Cu2MgSiTeS3 [Cm] by Boltzmann equation in r2SCAN → proportion of the phonon thermal conductivity due to interband tunnelling at 300 K in r2SCAN 3.08 %, highest-to-lowest directional ratio of lattice thermal conductivity κ$_l$ at 300 K obtained by solving the BTE with r2SCAN force constants 1.20, lattice thermal conductivity along the least conductive direction at 300 K (BTE, r2SCAN) 4.00 W/(m K), r2SCAN average phonon linewidth-to-frequency ratio at 300 K 3.2 %, mean κ$_{lat}$ at T = 300 K obtained by solving the phonon Boltzmann equation with r2SCAN force constants 4.53 W/(m K)
CuAlTeS [Cc] by Boltzmann equation in r2SCAN → proportion of the phonon thermal conductivity due to interband tunnelling at 300 K in r2SCAN 1.18 %, highest-to-lowest directional ratio of lattice thermal conductivity κ$_l$ at 300 K obtained by solving the BTE with r2SCAN force constants 1.31, lattice thermal conductivity along the least conductive direction at 300 K (BTE, r2SCAN) 6.11 W/(m K), r2SCAN average phonon linewidth-to-frequency ratio at 300 K 2.2 %, mean κ$_{lat}$ at T = 300 K obtained by solving the phonon Boltzmann equation with r2SCAN force constants 6.91 W/(m K)
tetragonal CaWO$_4$ by Boltzmann equation in r2SCAN → proportion of the phonon thermal conductivity due to interband tunnelling at 300 K in r2SCAN 12.76 %, highest-to-lowest directional ratio of lattice thermal conductivity κ$_l$ at 300 K obtained by solving the BTE with r2SCAN force constants 1.11, lattice thermal conductivity along the least conductive direction at 300 K (BTE, r2SCAN) 2.64 W/(m K), r2SCAN average phonon linewidth-to-frequency ratio at 300 K 2.7 %, mean κ$_{lat}$ at T = 300 K obtained by solving the phonon Boltzmann equation with r2SCAN force constants 2.83 W/(m K) [experimental value: thermal conductivity 4.6 W/(m K) (single crystal)]
Mg2Ge2As3P [C2] by Boltzmann equation in r2SCAN → proportion of the phonon thermal conductivity due to interband tunnelling at 300 K in r2SCAN 0.53 %, highest-to-lowest directional ratio of lattice thermal conductivity κ$_l$ at 300 K obtained by solving the BTE with r2SCAN force constants 1.14, lattice thermal conductivity along the least conductive direction at 300 K (BTE, r2SCAN) 13.52 W/(m K), r2SCAN average phonon linewidth-to-frequency ratio at 300 K 0.8 %, mean κ$_{lat}$ at T = 300 K obtained by solving the phonon Boltzmann equation with r2SCAN force constants 14.26 W/(m K)